Calculated properties

## BiHgI5 (space group P4/n)
r2SCAN+rVV10 results
electron density-of-states effective mass: 0.65 m0
electron effective mass in the lightest direction: 0.10 m0
electron effective mass in the heaviest direction: 1.73 m0
energy separation to the next conduction band at the CBM: 0.39 eV
density of states effective mass of holes mdh: 3.34 m0
hole effective mass in the lightest direction: 1.23 m0

## Zn2SnAs2 (space group P-3m1)
r2SCAN results
ΔEf: -0.11 eV/atom